Simulation summary

Formula; Symmetry; System; Theory; Remark; Result
zinc blende BN; -; Mg_{B}, most stable geometry for each charge state; HSEsol; not checked against measurements; diagonal component of the isotropic elastic dipole tensor, P11 = P22 = P33 (charge state -1, EF at VBM, positive for lattice expansion) 25.6 eV
cubic ordered In₀.₇₅Al₀.₂₅As; P4̄3m; Ag_{Al}, atomically ordered alloy; r²SCAN+rVV10 with HSE06 band edges; -; "zero-phonon line for hole capture in charge state -2 0.58 eV; E_rel (h⁺ capture at q = -2) 0.11 eV; average vibrational quantum for hole capture by a center of charge -2 14 meV; Huang–Rhys factor (lower bound) for hole capture in the -2 charge state 8.4; classical barrier ΔEb for non-radiative hole capture in the -2 charge state 0.47 eV; luminescence band width at 300 K for capture of a hole by the defect with charge -2 0.18 eV"
Si-doped m-Hf₀.₂₅Zr₀.₇₅O₂ (P21/c), 3.12 cat% Si; -; fully relaxed Zr₂₄Hf₇SiO₆₄ supercell, one special quasi-random structure; r²SCAN+rVV10; not checked against measurements; energy relative to the polar orthorhombic Pca2_1 phase -34.6 meV per formula unit
a-GaZnO (Ga:Zn = 5:1); -; "Ga atom (bonded to 4 O; 2.52 Å from the defect) at an O vacancy with one H 2.8 Å away (charge -1; as H on metal; the missing O was bonded to 3 Ga; the metals nearest to the vacant site are Ga at 1.5 Å, Ga at 1.6 Å, Ga at 2.3 Å, Ga at 2.9 Å and Ga at 3.1 Å)"; DFT-r2SCAN; "such values missed their lab check; a learned potential made the glass; metals trap two of the electrons"; "C_Q (e²qQ/h) of ⁷¹Ga -11.3 MHz; quadrupolar asymmetry 0.56"
hydroxylated hexagonal La₂O₃(0001) surface with 10.0 OH/nm²; -; band of the O-H stretch of weakly hydrogen-bonded OH bonded to three La (one mode per cell) at the reacting site after the step O-H* + SiMe3(NMe2) → O-SiMe3* + HNMe2, 1.2 nm² surface cell; DFT-PBEsol; "one of several forms of this termination; the product may have lower forms"; d_avg of the bonds involved in the stretching mode 0.974 Å
m-HfO₂; -; (In_{Hf}–Nb_{Hf}) defect complex, charge 0, atom: In with 7 O at 2.09 to 2.35 Å, part of the defect; r²SCAN ΔSCF; such values missed their lab check, which had only other elements; "In 3d binding energy minus that of indium substituting for hafnium in charge state -1 0.29 eV; initial-state component of the In 3d XPS chemical shift, referenced to indium substituting for hafnium in the -1 charge state 0.30 eV; In 3d XPS shift due to final-state effects (referenced to indium substituting for hafnium in the -1 charge state) -0.01 eV"
tetragonal GeO₂; -; Tc_{Ge}, charge +1, spin 1, about C2h symmetry, nucleus: Ge with 6 O at 1.85 to 1.91 Å, 2.93 Å from the atom with the most spin, mean of 2 alike; DFT-HSE06; "the ground state is unsure; the isotropic part lacks core polarization"; "smallest-magnitude principal value of the ⁷³Ge hyperfine tensor -15.4 MHz; ⁷³Ge A-tensor principal component (second largest in magnitude) -15.4 MHz; germanium-73 hyperfine interaction along the principal axis of strongest coupling -16.9 MHz"
H-covered 4H-SiC(11-20); -; neutral As atom on Si's site, 1.07 nm² cell; HSE06-D3(BJ)//r²SCAN+rVV10; "its electronic state is in doubt; its k-points omit Γ, so the gap may be too wide"; "calculated gap of the thin slab with its surface states (with As in the fourth atomic layer) 0.25 eV; highest occupied level of the slab (with As in the fourth atomic layer, relative to vacuum) -2.11 eV; lowest unoccupied level of the slab (with As in the fourth atomic layer, relative to vacuum) -1.86 eV; calculated gap of the thin slab with its surface states (with As in the fifth atomic layer) 0.24 eV; highest occupied level of the slab (with As in the fifth atomic layer, relative to vacuum) -2.15 eV; lowest unoccupied level of the slab (with As in the fifth atomic layer, relative to vacuum) -1.90 eV"
4H-SiC; P6₃mc; (Sc_{Si}–Cᵢ) defect complex, most stable geometry for each charge state; DFT-r2SCAN; not checked against measurements; "charge-state transition level (-/0) referenced to the VBM 1.69 eV; pressure coefficient of the (0/-1) charge transition level with respect to the valence band edge 1 meV/GPa; pressure dependence of the (0/-1) level depth below EC, d(EC − ET)/dP 2 meV/GPa"
a-InZnO (In:Zn = 1:3); -; "O atom (of a hydroxyl; neighbours Zn at 2.00 Å (which has 4 O), Zn at 2.01 Å (4 O), In at 2.24 Å (3 O); H at 1.006 Å; 1.01 Å from the defect) at interstitial H (charge -1; as a hydroxyl; nearest metals Zn at 2.3 Å, Zn at 2.4 Å, Zn at 2.4 Å, In at 2.7 Å and Zn at 2.8 Å)"; LAK on r²SCAN geometries; "such values missed their lab check; a learned potential made the glass; it may ionize in a larger cell; metals trap two of the electrons, and in HSE06 such forms are almost never as stable as charge +1; includes a lasting rearrangement of the glass"; "¹⁷O quadrupole coupling constant (C_Q) -3.96 MHz; quadrupolar asymmetry 0.46"
B4 ZnO; -; (Ag_{Zn}–Ga_{Zn}) defect complex, charge +1, spin 1/2, about C1 symmetry, nucleus: Zn with 4 O at 1.96 to 1.99 Å, 3.08 Å from the atom with the most spin; DFT-HSE06; the isotropic part lacks core polarization; "isotropic part of the zinc-67 hyperfine coupling -5.78 MHz; ⁶⁷Zn dipolar hyperfine coupling T (A∥ = a_iso + 2T) 0.75 MHz"
In_Zn-doped cubic ZnS (F-43m) at 3.12% Zn-site occupancy (8.0×10^20 cm^-3); -; periodic dopants in the neutral charge state, lattice vectors of the r2SCAN-relaxed undoped host, spin-orbit effects omitted; DFT-r2SCAN; "not checked against measurements; its carriers are neither clearly free nor bound"; "calculated mean energy of the majority-spin in-gap impurity band above the valence band maximum 2.57 eV; calculated low-energy edge of the spin-majority impurity band (IB) in the forbidden gap, measured from the VB top 2.26 eV; calculated energy from the top of the valence band to the top of the majority-spin impurity band within the bandgap 2.63 eV; majority-spin in-gap impurity band (IB) filling factor 97 %; proportion of the impurity-induced majority-spin gap states residing on indium 44 %; contribution from the neighbours of In to the impurity band in the band gap (majority spin) 43 %"
ZnTe; F-43m; Mo on Zn's site; G0W0@r²SCAN + r²SCAN+rVV10 relaxation energies; "spin-orbit coupling matters here, and is left out; less sure for a partly filled d or f shell; a charge may not be stable; not converged with the cell's size; not checked against measurements"; charge-state transition level (2-/-) referenced to the VBM 2.48 eV
wet-etch step in which H₃PO₄ in water breaks the Ge-O bond of the GeO₂ cluster model Ge(OH)₃-OGe(OH)₃; -; etchant at 1 mol/L, no additional explicit waters, associative path; LC-ωPBE-D3(BJ)/SMD//B3LYP-D4; this method missed its lab check; "overall free-energy barrier ΔG‡ (25 °C, largest climb from the reactants or any earlier minimum) 36.2 kJ/mol; log10 k (Eyring, per bond, k in s⁻¹, 25 °C, 1 M etchant) 6.4"
cubic AlOs; Pm3̄m; vacancy-mediated migration of Rh, on the Al sublattice, in a pair with one Al vacancy; DFT-r2SCAN; "not checked against measurements; a lower, disordered structure isn't counted; an upper bound; activation energies built on it missed their lab check"; "3D migration barrier 4.67 eV; highest transition-state energy among the impurity hops, referenced to the ground-state impurity–vacancy complex 2.12 eV"
V/N co-substituted polar orthorhombic ZrO₂, V at 6.25% of the cation sublattice and N at 3.12% of the anion sublattice; -; cell and ions relaxed to zero stress, single Zr₃₀V₂O₆₂N₂ SQS cell, single-domain state, 1 along the long axis, 3 along P measured from the fluorite phase; DFT-HSE06; not checked against measurements; "piezoelectric coefficient d31 -8.4 pm/V; piezoelectric coefficient d32 -2.2 pm/V; piezoelectric coefficient d15 -8.4 pm/V; piezoelectric coefficient d24 7.9 pm/V"
gaseous AlMe2(SiMe3); -; name: dimethyl(trimethylsilyl)aluminium; G0W0@ωB97X-D3(BJ)//ωB97X-D3(BJ); not checked against measurements; "binding energy of occupied level 8, counted from the highest, with levels of like energy grouped 14.5 eV; binding energy of occupied level 9, counted from the highest, with levels of like energy grouped 15.5 eV; binding energy of occupied level 10, counted from the highest, with levels of like energy grouped 21.8 eV; binding energy of occupied level 11, counted from the highest, with levels of like energy grouped 22.7 eV"
Ru_3 on α-cristobalite SiO₂(101) with 4.9 Cl/nm²; -; lowest in energy among the heaped or upright isomers; r²SCAN+rVV10; -; "min. d(Ru–Ru), intracluster 2.35 Å; shortest distance to a surface Cl atom 2.56 Å; cluster charge by Bader (QTAIM) partitioning 0.06 e; Hirshfeld net spin population N↑ − N↓ of the cluster 7.8 Bohr magnetons; energy to detach the cluster from the support with its shape held frozen (positive if bound) 1.06 eV"
amorphous GeSe2; -; reaction Ge-Se + HBr → Ge-Br + H-Se of one molecule with one Ge-Se bond, at one 2.36 Å bond picked as typical, with the attacked Ge bonded to 4 Se, and the leaving Se to 2 Ge at an angle of 102° to the bond; r²SCAN+rVV10; "this method missed its lab check on reaction energies; a learned potential made the glass"; product-state energy with the free molecule plus empty glass as the zero of energy (negative = more stable) 0.33 eV
Pca2_1 ZrO₂ (100) slab in vacuum (6 cation layers); -; c-axis polarization, clean 1×2 cell, 2 substitutional Sm on Zr and 1 O vacancy per 51 Å² cell, dopants at mid-thickness; r²SCAN+rVV10; "not checked against measurements; the doped film is only metastable; includes a rearrangement of a face"; "solution energy of Sm taking up bixbyite Sm₂O₃ and giving off monoclinic ZrO₂ 0.749 eV per Sm; size of the change in the vacuum-level discontinuity caused by doping 0.36 eV"
product-side complex on the gas-phase abstraction pathway from RhH(PF₃)₄ + O to Rh(PF₃)₄ + OH; -; spin multiplicity 3; PW6B95-D3(BJ)//ωB97X-D3(BJ); not checked against measurements; enthalpy relative to the separated reactants at 298 K -130.6 kJ/mol
N₂ molecule at an interstitial site in amorphous InGaZnO with an In:Ga:Zn ratio of 5:1:6; -; averaged over sites neighbouring voids; r²SCAN + transition-state theory; "a learned potential made the glass; not checked against measurements; a lower hop is often missed; one hop doesn't show how mobile it is"; "log10 rate of the lowest-barrier N₂ diffusion hop, in s⁻¹, charge state 0, T = 100 °C -10.0; log10 rate of the lowest-barrier N₂ diffusion hop, in s⁻¹, charge state 0, T = 250 °C -3.4; log10 rate of the lowest-barrier N₂ diffusion hop, in s⁻¹, charge state 0, T = 400 °C 0.2"
In₂O₃(111) (bixbyite, clean surface); -; N atom (bonded to 2 C and Hf) of intact adsorbed HfCp(NMe2)3, surface coverage 0.56 nm⁻²; r²SCAN ΔSCF on r²SCAN+rVV10 geometries; "not checked against measurements; at best metastable, as a reacted form is lower"; "N 1s binding-energy shift relative to gas-phase HfCp(NMe2)3 (N bonded to 2 C and Hf), averaged over 3 atoms of this kind -0.09 eV; initial-state component of the N 1s core-level shift (CLS) with respect to N bonded to 2 C and Hf in the free HfCp(NMe2)3 molecule, averaged over the 3 such atoms 0.96 eV; screening part of the nitrogen 1s chemical shift, ref. N bound to 2 C and Hf in gaseous (C5H5)Hf(NMe2)3, averaged over 3 such atoms -1.05 eV"
the reaction NH3* → NH2* + H* on Ru(10-15) precovered with 1.8 (EtCp) per nm²; -; 1.69 nm² cell; harmonic transition-state theory on optB88-vdW//rev-vdW-DF2; the same calculation in rev-vdW-DF2 missed its lab check on clean surfaces' barriers; "log10 of the forward rate constant in s⁻¹ at 200 °C 4.4; log10 of the forward rate constant in s⁻¹ at 300 °C 5.9; log10 of the forward rate constant in s⁻¹ at 400 °C 6.9; common logarithm of the rate constant of the back reaction in s⁻¹ per site, at 300 °C and unit coverages -0.8"
CO₂(ads) → CO(ads) + O(ads) on Ir(111) with a preadsorbed CO density of 7.8 nm⁻²; -; supercell area of 1.03 nm²; RPBE//rev-vdW-DF2; the layer rearranges into a higher form than its reference, and a lower one may exist; "reverse reaction barrier with respect to separately adsorbed products 1.02 eV; ETS − E(gas-phase reactant) 2.01 eV; coverage-induced shift of the transition-state energy from its clean-surface value, both relative to the gas phase 0.92 eV"
vacant O site near the amorphous Al₂O₃/monolayer WSe₂ interface; -; 3.2 Å into the amorphous Al2O3 from interface 1, total charge +1, reaction: H in the O vacancy → the vacancy + H on a nearby anion; HSE06+D3(BJ); "one path at one site in one model; an end point may not be fully relaxed; may include a change elsewhere in the stack; the path dips below its end; not checked against measurements"; reaction energy 2.23 eV
zinc blende GaP; F4̄3m; (Cd_{Ga}–Mg_{Ga}) defect complex, most stable geometry for each charge state; DFT-r2SCAN; not checked against measurements; "charge-state transition level (-/0) referenced to the VBM 0.02 eV; pressure coefficient of the (0/-1) charge transition level with respect to the valence band edge 0 meV/GPa; pressure dependence of the (0/-1) level depth below EC, d(EC − ET)/dP -19 meV/GPa"
ordered Hf₀.₅Zr₀.₅O₂; Pc; (Y_{Zr}–Hᵢ) defect complex, alloy with ordered site occupancies, energetically preferred defect structure taken separately for each charge; DD-r²SCAN; not checked against measurements; "charge-state transition level (2-/0) referenced to the VBM 4.41 eV; pressure coefficient of the (0/-2) charge transition level with respect to the valence band edge 6 meV/GPa; pressure dependence of the (0/-2) level depth below EC, d(EC − ET)/dP 8 meV/GPa"
wurtzite AlN; -; (Ca_{Al}–Sc_{Al}) defect complex, charge +1, spin 1, about Cs symmetry, nucleus: Al with 4 N at 1.86 to 1.90 Å, 1.9 Å from the atom with the most spin, mean of 2 alike; DD-PBE0 on HSE06 geometries; -; "quadrupole coupling constant CQ(²⁷Al) 6.63 MHz; Voronoi spin population of the atom -0.004 electrons"
an N vacancy with added 2 H near the interface of Al2O3 on GaN(0001); -; 0.9 Å into the GaN from interface 2, the N face, (000-1), of GaN against Al2O3; DFT-r2SCAN; "one site in one model; shallow levels aren't counted; the passivant doesn't stay bonded at the defect; includes a wider rearrangement of the stack; the defect moves or rebonds away from this site"; "charge state with minimum formation energy at the GaN VBM 5 e; equilibrium charge state with EF at the conduction band edge of GaN 1 e"
a-GaZnO (Ga:Zn = 2:1); -; O atom (bonded to 3 Ga and 1 Zn at 1.85 to 2.40 Å), melt-quench model no. 3, without defects; r²SCAN with semicore states; "such values missed their lab check; a learned potential made the glass"; ¹⁷O quadrupole coupling constant (C_Q) 3.63 MHz
Al(CH₃)₂I* → Al(CH₃)₂* + I* on D0₂₃-ZrAl₃(110), Al-terminated; -; -; harmonic transition-state theory on rev-vdW-DF2; this method missed its lab check on barriers; "log10 of the forward rate constant in s⁻¹ at 200 °C 11.9; log10 of the forward rate constant in s⁻¹ at 300 °C 12.0; log10 of the forward rate constant in s⁻¹ at 400 °C 12.1; common logarithm of the rate constant of the back reaction in s⁻¹ per site, at 300 °C and unit coverages 9.4; log10 of the reaction probability per gas-surface collision at 300 °C 0.0"